With TASK, we obtain for W_In + H near the a-Al2O3/bixbyite-In2O3(001) interface (0.9 Å inside the bixbyite In2O3 layer, measured from interface 1) (remark: one site in one model; the passivant doesn't stay bonded at the defect; its depth differs with its charge; the same calculation in HSE06 missed its lab check) a thermodynamic charge transition level ε(+4/+3) above the valence-band maximum of bixbyite In2O3 of 1.93 eV and a thermodynamic charge transition level ε(+3/+1) above the valence-band maximum of bixbyite In2O3 of 2.44 eV.